First-principles data

Formula; Symmetry; Case; Theory; Remark; Result
monoclinic Ag₂PbSiS₂Se₂; C2, monoclinic; -; PBEsol; -; "directionally averaged hole effective mass (harmonic mean) 0.526 m0; polycrystalline shear modulus in the Voigt-Reuss-Hill approximation 13.32 GPa; VRH-averaged elastic modulus E 36.24 GPa; Poisson's ratio (Hill) 0.360; polycrystalline longitudinal elastic wave velocity v_l 3.152 km s⁻¹"
Sr2PtSe; R-3m; -; mBJ; doubtful; directionally averaged hole effective mass (harmonic mean) 0.616 m0
tetragonal HfZrO₄; P4̄2₁m, tetragonal; using the HfTiO₄ cell parameters; BLYP; -; computed band gap 3.78 eV
monoclinic AuAlS₂; P2/c, monoclinic; uniaxial strain ∥ [001]: +0.75%; PBEsol; -; lowest ω_opt(Γ) (< 0 if imaginary) 47.17 1/cm
VWGe; P-62m; -; PBEsol; -; compression modulus 226 GPa
orthorhombic Ta₆TiVCo₄; Amm2, orthorhombic; -; PBEsol; -; "polycrystalline longitudinal elastic wave velocity v_l 4.882 km s⁻¹; isotropic aggregate V_S 2.299 km s⁻¹; Debye temperature from elastic constants 315.1 K"
Bi2GeSb2Te7; P-3m1; -; LDA; -; computed band gap 0.32 eV
trigonal WRu₃N₄; P3m1, trigonal; -; PET-OMat-S (machine-learned potential); -; formation energy per atom 0.18 eV per atom
Rb2CuAuC4; Pmmm; -; PBEsol; -; volume 25.4 Å3/atom
tetragonal ZrPbO₄; I4₁/a, tetragonal; -; MS-PBEl; -; directionally averaged hole effective mass (harmonic mean) 3.092 m0
Ag2CdSe4; I41/a; at 6 GPa; PBEsol; without LO-TO splitting; highest optical phonon frequency at Γ 236 1/cm
V2Ru3In; P4/mmm; -; HSE06; -; density of states N(E) averaged over approximately E_F ± 0.4 eV 0.580 states/eV per atom
RhPt2Ge2; P-3m1; -; SevenNet-l3i5 (machine-learned potential); without LO-TO splitting; highest optical phonon frequency at Γ 197 1/cm
orthorhombic Ni₅Al; Cmmm, orthorhombic; uniaxial strain ∥ [001]: -3%; r²SCAN; -; "longest center-to-vertex distance in the Ni coordination polyhedron 2.533 Å; strain averaged over the two transverse directions 1.205 %"
MgNbRh2; P4/mmm; -; PBEsol; -; "mass density 8.831 g/cm3; mean nearest-neighbour distance 2.703 Å; a 3.015 Å; lattice parameter c 6.683 Å; mean distance d_avg of the 12 nearest atoms from the Nb site 2.803 Å"
monoclinic AgSbTe; C2/c, monoclinic; -; PBEsol; -; formation energy per atom -0.01 eV per atom
monoclinic Al₂SnGeSe₃S; Cm, monoclinic; -; LAK; doubtful: it relaxed to a cell whose proportions differ from the given one's by over 8%; volume 26.9 Å3/atom
monoclinic Zn₃AsBr₃; Pm, monoclinic; -; AM05; doubtful: it includes the strain energy of another functional's geometry; formation energy per atom -0.62 eV per atom
tetragonal B₂PSb; I4̄2d, tetragonal; -; PET-OMAD-S (machine-learned potential); -; compression modulus 135 GPa
LaAuCdGe2; I-4m2; -; MACE-MPA-0 (machine-learned potential); -; "polycrystalline shear modulus in the Voigt-Reuss-Hill approximation 24.86 GPa; VRH-averaged elastic modulus E 67.21 GPa; C11 121.2 GPa; C12 50.67 GPa; C13 56.22 GPa; C33 110.5 GPa"
Ti2Rh; I4/mmm; -1% biaxial strain in the (100) plane; SCAN+rVV10; -; volume 14.8 Å3/atom
trigonal NaLiZnTe₂; P3m1, trigonal; -; r²SCAN; -; volume 26.3 Å3/atom
orthorhombic Ru₂C; Pnnm, orthorhombic; -; OFR2; -; formation energy per atom 0.28 eV per atom
tetragonal TaWSi₂As₂; P4mm, tetragonal; -; PBEsol; -; "density of states N(E) averaged over approximately E_F ± 0.2 eV 0.300 states/eV per atom; polycrystalline shear modulus in the Voigt-Reuss-Hill approximation 115.4 GPa; VRH-averaged elastic modulus E 286.2 GPa; C11 289.3 GPa; C12 141.7 GPa; C13 106.7 GPa"